DFT results

crystal	system	theory	remark	change in the top electron barrier on going from the stoichiometric to the off-stoichiometric interface [eV]
shorted FeCAP made of (001)-oriented Pca21 Hf0.5Zr0.5O2 and Mo(110) electrodes	8 cation planes thick, ordered alloy, bcc Mo strained to fit the film, single domain, polarization counted from cubic fluorite, with Ge in place of all the outermost cations at its top interface, polarized toward the top interface	RPBE on r2SCAN+rVV10 geometries	not checked against measurements; an interface reacted	-0.41
shorted metal-ferroelectric-metal structure of Pca2_1 Hf0.5Zr0.5O2(001) with Ti-terminated TiN(111) as top and bottom electrodes	8 cation planes thick, ordered alloy, rock-salt TiN strained to fit the film, single domain, polarization counted from cubic fluorite, with Si in place of all the outermost cations at its top interface, polarized away from the top interface	r2SCAN+rVV10	not checked against measurements; an interface reacted; the film became distorted at an interface; the reference film became distorted at an interface	0.61
a shorted capacitor of polar (Pca21) HfO2 (001) between Ti-ended TiN(111) electrodes	8 cation planes thick, rock-salt TiN strained to fit the film, abrupt single-domain model, polarization counted from cubic fluorite, with 1/2 O removed and 1/2 F added for each outermost cation at its top interface, polarized toward the top interface	r2SCAN+rVV10	not checked against measurements	-0.29
a shorted capacitor of polar (Pca21) ZrO2 (001) between Ti-ended TiN(111) electrodes	8 cation planes thick, rock-salt TiN strained to fit the film, abrupt single-domain model, polarization counted from cubic fluorite, with 1/2 N added for each outermost cation at its top interface, polarized away from the top interface	LDA on r2SCAN+rVV10 geometries	not checked against measurements; a band edge is near the Fermi level in r2SCAN+rVV10, so carriers may spill into the film; electrons in the film probably pin an interface's barrier; a band edge is near the Fermi level in r2SCAN+rVV10, so carriers may spill into the film in the reference capacitor; electrons in the film probably pin an interface's barrier in the reference capacitor	0.10
short-circuited CoSi2(001)/Hf0.5Zr0.5O2(001)/CoSi2(001) capacitor with a ferroelectric Pca2_1 film and Si-terminated electrodes	8 cation planes thick, ordered alloy, fluorite-type CoSi2 strained to fit the film, abrupt single-domain model, polarization counted from cubic fluorite, with 1/2 O removed for each outermost cation at its top interface, polarized toward the top interface	r2SCAN+rVV10	not checked against measurements; the electrode is strained by up to 5.1%	-0.21
wurtzite Al0.67Sc0.33N(0001) film sandwiched between two Mo(110) electrodes under short-circuit boundary conditions	8 cation planes thick, ordered alloy with zigzag chains of the rarer cation, bcc Mo strained to fit the film, single domain, with Ga in place of all the outermost cations at its top interface, polarized toward the top interface	LDA on r2SCAN+rVV10 geometries	not checked against measurements	0.55
shorted metal-ferroelectric-metal structure of Pca2_1 Hf0.5Zr0.5O2(001) with O-terminated IrO2(100) as top and bottom electrodes	8 cation planes thick, ordered alloy, rutile IrO2 strained to fit the film, abrupt single-domain model, polarization counted from cubic fluorite, with 1 O added for each outermost cation at its top interface, polarized toward the top interface	RPBE on r2SCAN+rVV10 geometries	not checked against measurements; carriers spilled into the film in r2SCAN+rVV10, so barriers and fields reflect a pinned band edge, not the interface; the reference film became distorted at an interface	3.09
short-circuited Rh/o-Hf0.5Zr0.5O2/Rh heterostructure (polar Pca2_1 phase, all layers (111)-oriented)	6 cation planes thick, ordered alloy, fcc Rh strained to fit the film, abrupt single-domain model, polarization counted from cubic fluorite, with 1/2 O removed for each outermost cation at its top interface, polarized away from the top interface	TASK on r2SCAN+rVV10 geometries	not checked against measurements	-0.31